[DFT-r2SCAN] TaB2 (space group P6/mmm), Re migration by the interstitial mechanism: m_Re at the TS = 0 Bohr magnetons, relaxation volume ΔV_rel at the transition state = 34.0 Å3, d_min(Re-B) at the TS = 2.05 Å, d_min(Re-Ta) at the TS = 2.54 Å